Computed values

With r²SCAN, we obtain for SmBi2O4I in P4/mmm (at 300 K) a frequency below which heat is carried (50%) of 62 cm-1 and a frequency below which heat is carried (90%) of 258 cm-1.

With r²SCAN+rVV10, we obtain for ErCl3 in C2/m (at 300 K) a median speed (heat carriers along the worst direction) of 0.89 km/s and a median lifetime (heat carriers along the worst direction) of 13 ps.

With r²SCAN, we obtain for monoclinic Sr2CaWO6 a rms displacement at 298 K (W, a) of 0.059 Å, a rms displacement at 298 K (W, b) of 0.059 Å, a rms displacement at 298 K (W, c) of 0.059 Å, a rms displacement at 298 K (O, a) of 0.092 Å, a rms displacement at 298 K (O, b) of 0.094 Å and a rms displacement at 298 K (O, c) of 0.094 Å.

Calculations on AgCd2InS4 in I-42m with r²SCAN+SOC (remark: The undoped crystal's own electrons and holes change the coefficient by 10 μV/K or more up to 10¹⁸ per cm³ at 900 K, and the second set's often at heavier doping and lower temperature too. Those values hang on the gap, and on giving electrons and holes the same relaxation time. r2SCAN usually makes a gap too narrow. HSE06 gives these bands a gap of 1.77 eV) yield a undoped Seebeck coefficient (600 K) of -712 μV/K and a undoped Seebeck coefficient (900 K) of -477 μV/K.

Calculations on free carriers (electrons) in LiCa4B3N6 in Im-3m with r²SCAN+SOC yield a highest power factor over relaxation time (300 K) of 2.6 ×10¹⁰ W/(m K² s), a highest power factor over relaxation time (600 K) of 7.2 ×10¹⁰ W/(m K² s) and a highest power factor over relaxation time (900 K) of 13 ×10¹⁰ W/(m K² s).

With r²SCAN+rVV10 and r²SCAN, we obtain for AuSO4 in Pbca an electron Frohlich coupling of 4.56 and a mean longitudinal polar phonon of 60 meV.

With r²SCAN, we obtain for Sc2OSe2 in C2/m an isochoric specific heat at 298 K of 0.418 J/(g K).

Calculations on La2InGaO6 in P21/c (at 300 K) with r²SCAN yield a median free path (heat carriers) of 38 nm, a median speed (heat carriers) of 2.9 km/s and a median lifetime (heat carriers) of 14 ps.

Calculations on Cr2F5 in C2/c (at 300 K) with r²SCAN+U yield a median speed (heat carriers along the best direction) of 2.5 km/s and a median lifetime (heat carriers along the best direction) of 2.5 ps.

With r²SCAN, we obtain for Na2CeS3 in C2/m (at 300 K) a lattice thermal conductivity (a) of 2.2 W/(m K), a lattice thermal conductivity (b) of 1.8 W/(m K) and a lattice thermal conductivity (c) of 1.4 W/(m K).

With r²SCAN, we obtain for KNa2BN2 in I4/mmm (at 300 K) a median free path (heat carriers) of 4.0 nm, a median speed (heat carriers) of 2.9 km/s and a median lifetime (heat carriers) of 1.5 ps.

With HSE06+SOC, we obtain for holes in K4CdAs2 in R-3m a Seebeck coefficient at 900 K (doping 1e+18 per cm³) of 691 μV/K, a Seebeck coefficient at 900 K (doping 1e+19 per cm³) of 603 μV/K, a Seebeck coefficient at 900 K (doping 1e+20 per cm³) of 406 μV/K and a Seebeck coefficient at 900 K (doping 1e+21 per cm³) of 204 μV/K.